Compound	System	Method	Remark	Result
F on N's site with added H near the interface of Al2O3 on GaN(0001)	Ga-face GaN(0001)/Al₂O₃, interface no. 1, 0.4 Å on the GaN side	DFT-r2SCAN	one site in one model; this method missed its lab check	O-H bond length (charge state +3) 0.974 Å; harmonic O-H stretch wavenumber (charge state +3) 3628 cm-1; anharmonic O-H stretch wavenumber (charge state +3) 3446 cm-1; harmonic O-D stretch wavenumber (charge state +3) 2641 cm-1; anharmonic O-D stretch wavenumber (charge state +3) 2544 cm-1
Si₀.₇₅Ge₀.₂₅(110)/SiO₂ interface with Si₀.₇₅Ge₀.₂₅ pseudomorphically strained to Si	Si dangling bond (backed by three Si, a centre of the Pb family) with added OH near the interface, located in Si₀.₇₅Ge₀.₂₅, interface 2 at a distance of 0.8 Å	DFT-r2SCAN	one site in one model; this method missed its lab check	O-H bond length (charge state 0) 0.966 Å; harmonic O-H stretch wavenumber (charge state 0) 3672 cm-1; anharmonic O-H stretch wavenumber (charge state 0) 3448 cm-1; harmonic O-D stretch wavenumber (charge state 0) 2673 cm-1; anharmonic O-D stretch wavenumber (charge state 0) 2555 cm-1